DFT results

With PET-MAD-S 1.6 (machine-learned potential), we obtain for Ge11Sn5 in P3m1 an enthalpy of formation of 0.09 eV per atom.

Calculations on BaNi2Ti2O7 in I4/mmm, No. 139 with HISS (remark: not the ground state) yield a net magnetization of 0.33 μB per atom.

With r2SCAN+D3(BJ)-ATM+SOC, we obtain for ZrTaSi in P-62m, No. 189 a volume of 17.7 Å3/atom.

With PBEsol, we obtain for SnGe5Si2 in Pmm2, No. 25 (remark: without LO-TO splitting) a highest phonon wavenumber at q = 0 (without LO–TO splitting) of 388 cm⁻¹.

With r2SCAN+SOC, we obtain for NbRh2 in Cmmm a volume of 14.9 Å3/atom.

Calculations on BaMnWO6 in P312, No. 149 (+1% strain applied along the [11-20] axis) with r2SCAN yield a volume of 14.5 Å3/atom.

With PBEsol, we obtain for IrPt5Ni3 in P31m a bulk modulus B of 266 GPa.

With r2SCAN+rVV10, we obtain for VCo3Ga2 in Cmmm, No. 65 a net magnetization of 0.35 μB per atom.

Calculations on Lu3Cu2AgO6 in C2/m, No. 12 with PBEsol yield an enthalpy of formation of -2.33 eV per atom.

With r2SCAN, we obtain for Na2HgSiTe4 in I-42m, No. 121 an enthalpy of formation of -0.48 eV per atom.

With SCAN+rVV10, we obtain for Cd4ZnSSe4 in R3m, No. 160 an electron band mass of 0.10 m_e.

With rVV10, we obtain for BaSeI in Immm (remark: doubtful) a m_h* (harmonic average over directions) of 1.942 m_e.